{"formula": "Mg12In3Bi", "sg": "P4/mmm", "xc": "BEEF-vdW", "remark": "doubtful", "density of electronic states g(E) within roughly 0.4 eV on either side of the Fermi level [states/eV per atom]": 0.386}
{"formula": "Zr5Sb3As", "sg": "P63/mcm", "case": "Pb substituting for Sb, 1 in 12", "xc": "HSE", "density of electronic states g(E) within roughly 0.4 eV on either side of the Fermi level [states/eV per atom]": 0.437}
{"formula": "hexagonal PtNi6Sn", "sg": "P-6m2, No. 187", "xc": "GGA-PBEsol", "density of electronic states g(E) within roughly 0.4 eV on either side of the Fermi level [states/eV per atom]": 1.446, "spin polarization P close to the Fermi level [%]": -22.72, "largest atomic spin magnetic moment [μB]": 0.291}
{"formula": "orthorhombic Y4C5", "sg": "Pbam, No. 55", "case": "La atom occupying an Y lattice site (5-fold site), 1 in 16", "xc": "HSE", "remark": "doubtful: the cells may differ in a second way, such as a distortion that only some of them made, so their differences needn't come from the stated change", "density of electronic states g(E) within roughly 0.4 eV on either side of the Fermi level [states/eV per atom]": 0.245}
{"formula": "monoclinic Ta2Nb2Se3S3", "sg": "Pm, No. 6", "xc": "WC", "density of electronic states g(E) within roughly 0.4 eV on either side of the Fermi level [states/eV per atom]": 0.456}
{"formula": "triclinic Ru5PdGa5Pb", "sg": "P1, No. 1", "case": "far pair", "xc": "OFR2", "density of electronic states g(E) within roughly 0.4 eV on either side of the Fermi level [states/eV per atom]": 0.523}
{"formula": "tetragonal MnCo4Ge6", "sg": "I-42m, No. 121", "case": "Sn atom occupying a Ge lattice site (4-fold site), 1 in 18", "xc": "GGA-PBEsol", "density of electronic states g(E) within roughly 0.4 eV on either side of the Fermi level [states/eV per atom]": 0.433, "spin polarization P close to the Fermi level [%]": -18.25, "total magnetization of the cell [μB]": 13.75, "largest atomic spin magnetic moment [μB]": 4.012}
{"formula": "monoclinic Y4SnSbS2", "sg": "P2/m, No. 10", "xc": "DFT-LDA", "density of electronic states g(E) within roughly 0.4 eV on either side of the Fermi level [states/eV per atom]": 0.410}